- a-InGaZnO₄ cooled at a rate of 3 × 10¹² K/s, Ga atom (bonded to 4 O at 1.80 to 1.92 Å), defect-free quenched configuration #7: DFT (r2SCAN) (remark: such values missed their lab check; a learned potential made the glass) NQCC C_Q for Ga-71 20.3 MHz, ηQ 0.56